Calculated properties

When K₂CdSiSe₄ in I4̄, no. 82 (+0.5% strain applied along the [110] axis) is calculated with PET-OMAD-S (machine-learned potential), the V/N is 29.2 Å³/atom.